mBEEF run on Si7C (P-4m2), -1.6% biaxial strain in the (110) plane finished: calculated band gap = 0.00 eV
DFT-LDA run on aluminum tin oxide (Al2SnO5) (Cmcm), lattice parameters set to Al2TiO5 values finished: calculated band gap = 3.75 eV
HSE06 hybrid DFT run on Ge2LuO7Sc (C2), lattice parameters set to LaScGe2O7 values finished: calculated band gap = 5.49 eV
r2SCAN+SOC run on LuNa2S3ScSe (Pm) finished: calculated band gap = 2.00 eV